Q: What does HSE06 give for the (110) surface of Pt2ZnSi2 (C2/m) (12.4 Å film)?
A: The mean density of states in a window of roughly ±0.2 eV centred on E<sub>F</sub> is 0.195 states/eV per atom.

Task: estimate the WC result for tetragonal BeCdGe<sub>2</sub>As<sub>4</sub> (No. 82) (remark: doubtful: it includes the strain energy of another functional's geometry).
Answer: ΔE<sub>f</sub> -0.07 eV/atom

Q: What does HSE06 give for a neutral vacant As site in tetragonal Ba<sub>4</sub>As (No. 87) (periodic cell with 25 atoms)?
A: The mean density of states in a window of roughly ±0.4 eV centred on E<sub>F</sub> is 0.900 states/eV per atom.

Q: What does vdW-DF2 give for the (100) face of tetragonal LaZnNiGe<sub>2</sub> (No. 119) (8.3 Å thick)?
A: The mean density of states in a window of roughly ±0.2 eV centred on E<sub>F</sub> is 0.594 states/eV per atom.

Task: estimate the SevenNet-l3i5 (machine-learned potential) result for the (010) face of orthorhombic Mo<sub>2</sub>Co<sub>3</sub>Si<sub>4</sub> (No. 44) (17.3 Å thick).
Answer: surface energy γ 2.07 J/m2

Q: What does mBEEF give for the (110) surface of K2OsBr6 (C2/m) (17.6 Å film)?
A: The maximum atom-resolved spin moment is 1.572 Bohr magnetons.

Task: estimate the vdW-DF2 result for BiSbAs2 (R3m).
Answer: mean density of states in a window of roughly ±0.4 eV centred on E<sub>F</sub> 0.159 states/eV per atom

Q: What does BEEF-vdW give for Au replacing Ni in tetragonal Ag<sub>3</sub>Cu<sub>2</sub>NiSn<sub>2</sub> (No. 115) (1 out of 4)?
A: The mean density of states in a window of roughly ±0.4 eV centred on E<sub>F</sub> is 0.335 states/eV per atom.

Task: estimate the r²SCAN result for a neutral interstitial H atom in tetragonal ordered Hf<sub>0.5</sub>Ti<sub>0.5</sub>Al (No. 123) (32-atom supercell, elemental reference states).
Answer: defect formation enthalpy ΔH<sub>f</sub> -0.02 eV

Task: estimate the HSE06 result for the (010) face of monoclinic MgBe<sub>2</sub>Te<sub>3</sub> (No. 9) (12.6 Å thick).
Answer: calculated band gap E<sub>g</sub> 2.81 eV

Task: estimate the MS1 result for hexagonal Sc<sub>2</sub>Ni<sub>12</sub>P<sub>7</sub> (No. 174).
Answer: mean density of states in a window of roughly ±0.4 eV centred on E<sub>F</sub> 0.509 states/eV per atom

Q: What does r²SCAN give for Li replacing Pd (site 3 of 4) in tetragonal Ti<sub>2</sub>Pd<sub>9</sub>Ge (No. 123) (1 out of 36)?
A: The lattice parameter a is 3.901 Å, the unit cell dimension c is 11.61 Å, the average distance from the impurity site to the 12 nearest atoms is 2.720 Å and the volumetric strain based on volume per atom is -0.263 %.

Q: What does optB88-vdW give for a neutral vacant Ti site (site 2 of 2) in monoclinic HfZrTi<sub>2</sub>Si<sub>8</sub> (No. 6) (24-atom supercell, elemental reference states) (remark: doubtful: it includes the strain energy of another functional's geometry)?
A: The defect formation enthalpy ΔH<sub>f</sub> is 2.90 eV.

Q: What does rMS-RPBEl give for a neutral Co vacancy (next to 8 Co, 1 Nb, 1 Ta and 2 Ti) in TiTaNbCo9 (Amm2) (24-atom cell, from the pure elements) (remark: doubtful: it includes the strain energy of another functional's geometry)?
A: The defect formation enthalpy ΔH<sub>f</sub> is 2.36 eV.

Task: estimate the vdW-DF2 result for the (010) face of monoclinic Sr<sub>2</sub>Pt<sub>2</sub>In (No. 15) (5.9 Å thick) (remark: doubtful: it includes the strain energy of another functional's geometry).
Answer: surface energy γ 1.01 J/m2

Task: estimate the PET-OMat-S (machine-learned potential) result for FeTeS (P2/m).
Answer: volume 18.2 Å³ per atom

Task: estimate the HSE06 result for rhombohedral In<sub>3</sub>GaP<sub>2</sub>As<sub>2</sub> (No. 160).
Answer: calculated max. energy gap near E<sub>F</sub> 0.674 eV and calculated E<sub>LUMO</sub> − E<sub>HOMO</sub> 0.674 eV

Q: What does r2SCAN+SOC give for the (110) face of rock-salt ruthenium monohydride (5.6 Å thick)?
A: The mean density of states in a window of roughly ±0.2 eV centred on E<sub>F</sub> is 0.696 states/eV per atom.

Task: estimate the PBEsol result for the (001) face of monoclinic Ti<sub>2</sub>TaW<sub>2</sub>Mo<sub>4</sub> (No. 12) (20.1 Å thick).
Answer: surface energy γ 2.79 J/m2

Q: What does PBEsol give for hexagonal Rh<sub>3</sub>Cu (No. 187) (remark: without LO-TO splitting)?
A: The highest Γ-point phonon frequency is 259 cm-1.

Q: What does PBEsol give for Cd replacing Au in monoclinic Au<sub>2</sub>Pd<sub>3</sub>Sn<sub>2</sub> (No. 12) (1 out of 8)?
A: The energy of substitution is -0.11 eV.

Task: estimate the r2SCAN+rVV10 result for a neutral Cd vacancy (next to 3 Se and 1 Te) in MgCd4Se2Te3 (Cm) (30-atom cell) (remark: doubtful: the moment doesn't fit the electron count, so bands are partly filled on this k-mesh).
Answer: calculated max. energy gap near E<sub>F</sub> 1.217 eV and calculated E<sub>LUMO</sub> − E<sub>HOMO</sub> 0.000 eV

Task: estimate the r²SCAN result for Tl replacing In (site 2 of 2) in hexagonal Zr<sub>3</sub>In (No. 194) (1 out of 8).
Answer: lattice parameter a 6.310 Å, unit cell dimension c 10.37 Å, average distance from the impurity site to the 12 nearest atoms 3.168 Å and volumetric strain based on volume per atom 0.057 %

Task: estimate the HISS result for the (110) surface of Ge3Si (I-42d) (11.9 Å film, hydrogen-capped).
Answer: calculated band gap E<sub>g</sub> 1.83 eV

Q: What does r2SCAN+D3(BJ) give for the (010) face of orthorhombic Hg<sub>3</sub>STe<sub>2</sub> (No. 36) (11.5 Å thick)?
A: The surface energy γ is 0.25 J/m2.

Q: What does rVV10 give for Ta replacing Sn (next to 2 S and 4 Se) in monoclinic Sn<sub>3</sub>GeS<sub>3</sub>Se<sub>5</sub> (No. 6) (1 out of 6) (remark: doubtful)?
A: The net spin magnetization integrated over the cell is 0.223 Bohr magnetons and the maximum atom-resolved spin moment is 0.040 Bohr magnetons.

Task: estimate the r²SCAN result for a neutral vacant Nb site in rhombohedral Rb<sub>3</sub>NbSeTe<sub>3</sub> (No. 160) (periodic cell with 32 atoms).
Answer: net spin magnetization integrated over the cell 0.999 Bohr magnetons and maximum atom-resolved spin moment 0.128 Bohr magnetons

Q: What does HSE06 give for the (010) face of orthorhombic zirconium monogermanide (ZrGe) (No. 63) (10.1 Å thick)?
A: The mean density of states in a window of roughly ±0.2 eV centred on E<sub>F</sub> is 0.491 states/eV per atom.

Task: estimate the HSE06 result for Ir replacing Cr in cubic chromium nitride (1 out of 16) (remark: not the ground state).
Answer: mean density of states in a window of roughly ±0.4 eV centred on E<sub>F</sub> 0.028 states/eV per atom, spin polarisation in the vicinity of the Fermi level 99.33 %, net spin magnetization integrated over the cell 45 Bohr magnetons and maximum atom-resolved spin moment 2.672 Bohr magnetons

Task: estimate the PBEsol result for triclinic PdSiGe<sub>2</sub>P<sub>2</sub> (No. 1).
Answer: ΔE<sub>f</sub> -0.25 eV/atom

Task: estimate the r2SCAN-L result for a sheet of W2S3Te (C2/m) (2 layers).
Answer: ionization potential (IP) 4.34 eV

Q: What does WC give for tetragonal CsNaHgTe<sub>2</sub> (No. 119)?
A: The lowest ω<sub>opt</sub>(Γ) (< 0 if imaginary) is 48.24 cm-1.